First-principles data

Nb on the Hf site (Nb_Hf) in HfO2 (hafnium(IV) oxide) (P42/nmc, no. 137) was studied in G0W0@r2SCAN + r2SCAN relaxation energies (remark: less sure for a partly filled d or f shell; the host's gap may be too narrow; not converged with the cell's size; not checked against measurements), where its (0/1+) defect level above the top of the valence band equals 4.17 eV. Within HSE06, a Cu interstitial defect (Cu_i) in anosovite-type tritantalum pentanitride (remark: a lower state may be missing; less sure for a partly filled d or f shell; this method missed its lab check) is found to have a (1+/2+) defect level above the top of the valence band of 0.56 eV and a (1+/2+) defect level below the bottom of the conduction band of 1.71 eV. Within r2SCAN, a Co interstitial defect (Co_i) in 4H-carborundum (P63mc, no. 186) (net spin moment: 2 μB for charge +1, 1 μB for charge 0, metastable defect configuration for charge +1) (remark: one charge is never the lowest (negative U); this method missed its lab check) is found to have a (0/1+) defect level above the top of the valence band of 0.97 eV and a (0/1+) defect level below the bottom of the conduction band of 1.64 eV. Interstitial Ti in B4C (Cm) was studied in HSE06 (remark: a lower state may be missing; less sure for a partly filled d or f shell; a charge may not be stable; the host's gap may be too narrow; this method missed its lab check), where its (3+/4+) defect level above the top of the valence band equals 0.07 eV and its (3+/4+) defect level below the bottom of the conduction band equals 3.73 eV. Within r2SCAN, Pt on the Hf site (Pt_Hf) in ordered Hf0.5Zr0.5O2 (Pc, no. 7) (chemically ordered alloy, most stable configuration at every charge state) (remark: not checked against measurements) is found to have a (0/1+) defect level above the top of the valence band of 0.48 eV, a shift per unit pressure of the (+1/0) defect level measured from the valence band edge, E_T − E_V of -3 meV/GPa and a rate of change with pressure of E_C − E_T for the (+1/0) level of 16 meV/GPa. F on O's site next to a vacancy of O in monoclinic ZrO2 (P21/c) (in its lowest form at each charge) was studied in HSE06 (remark: its two charges lie on unlike sites or axes; not checked against measurements), where its (0/1+) defect level above the top of the valence band equals 4.73 eV, its shift per unit pressure of the (+1/0) defect level measured from the valence band edge, E_T − E_V equals 3 meV/GPa and its rate of change with pressure of E_C − E_T for the (+1/0) level equals -6 meV/GPa. Within DD-RSH-CAM, P on the F site (P_F) in rhombohedral yttrium oxide fluoride (remark: the host's gap may be too wide) is found to have a (2+/4+) defect level above the top of the valence band of 4.61 eV, a (2+/4+) defect level below the bottom of the conduction band of 3.92 eV, a (0/2+) defect level above the top of the valence band of 4.83 eV and a (0/2+) defect level below the bottom of the conduction band of 3.70 eV. Within G0W0@r2SCAN + r2SCAN relaxation energies, Pd on Si's site in diamond cubic Si (Fd-3m) (remark: less sure for a partly filled d or f shell; not converged with the cell's size; not checked against measurements) is found to have a (1−/0) defect level above the top of the valence band of 0.96 eV. Measurements on Si (Fd-3m) find a defect level above the valence band of 0.34 eV (for Pd, acceptor, atomic configuration uncertain, Hall effect or DLTS). Within r2SCAN with HSE06 band edges, Cr on the Y site (Cr_Y) in YAl3N4 (Cm, no. 8) (alloy with an ordered atomic arrangement) (remark: less sure for a partly filled d or f shell; the host's gap may be too narrow; this method missed its lab check) is found to have a (1+/2+) defect level above the top of the valence band of 1.02 eV, a (1+/2+) defect level below the bottom of the conduction band of 2.69 eV, a (0/1+) defect level above the top of the valence band of 2.56 eV, a (0/1+) defect level below the bottom of the conduction band of 1.15 eV, a (1−/0) defect level above the top of the valence band of 3.40 eV and a (1−/0) defect level below the bottom of the conduction band of 0.31 eV. Within G0W0@r2SCAN + r2SCAN relaxation energies, a Ta interstitial defect (Ta_i) in wurtzite aluminium nitride (P63mc, no. 186) (remark: a lower state may be missing; spin-orbit coupling matters here, and is left out; less sure for a partly filled d or f shell; the host's gap may be too narrow; not converged with the cell's size; not checked against measurements) is found to have a (0/1+) defect level above the top of the valence band of 4.57 eV and a (1−/0) defect level above the top of the valence band of 5.25 eV. N on O's site in rutile GeO2 (P42/mnm) was studied in r2SCAN with HSE06 band edges (remark: the host's gap may be too narrow; this method missed its lab check), where its (1−/0) defect level above the top of the valence band equals 2.39 eV and its (1−/0) defect level below the bottom of the conduction band equals 1.37 eV. Within r2SCAN+rVV10 + SOC, iron atom replacing molybdenum in a free-standing 2H-MoTe2 monolayer (remark: such values missed their lab check) is found to have a (1−/0) defect level above the top of the valence band of 0.72 eV, a (1−/0) defect level below the bottom of the conduction band of 0.31 eV, a CTL (0/-1) w.r.t. vacuum of -4.22 eV, a (2−/1−) defect level above the top of the valence band of 1.63 eV, a (2−/1−) defect level below the bottom of the conduction band of -0.59 eV and a CTL (-1/-2) w.r.t. vacuum of -3.31 eV. Within r2SCAN, a pair made of a missing N atom and As on the N site (V_N–As_N) in hexagonal gallium mononitride (energetically preferred configuration in each charge state) (remark: not checked against measurements) is found to have a (1−/0) defect level above the top of the valence band of 2.27 eV, a shift per unit pressure of the (0/-1) defect level measured from the valence band edge, E_T − E_V of 3 meV/GPa and a rate of change with pressure of E_C − E_T for the (0/-1) level of 32 meV/GPa. Zr on the Al site (Zr_Al) in α-aluminium trifluoride was studied in DD-RSH-CAM (remark: less sure for a partly filled d or f shell; the host's gap may be too wide; this method missed its lab check), where its (3−/2−) defect level above the top of the valence band equals 15.20 eV and its (3−/2−) defect level below the bottom of the conduction band equals 0.32 eV. Within DD-RSH-CAM, a Mo interstitial defect (Mo_i) in tetragonal lead(II) titanate (remark: a lower state may be missing; less sure for a partly filled d or f shell; an unsure finite-size correction; this method missed its lab check) is found to have a (5+/6+) defect level above the top of the valence band of 0.76 eV and a (5+/6+) defect level below the bottom of the conduction band of 3.12 eV. A Cr interstitial defect (Cr_i) in corundum-type gallium sesquioxide was studied in r2SCAN with HSE06 band edges (remark: a lower state may be missing; less sure for a partly filled d or f shell; an unsure finite-size correction; the carriers may be the host's own; a charge may not be stable; the host's gap may be too narrow), where its (4+/5+) defect level above the top of the valence band equals 0.39 eV and its (4+/5+) defect level below the bottom of the conduction band equals 4.25 eV.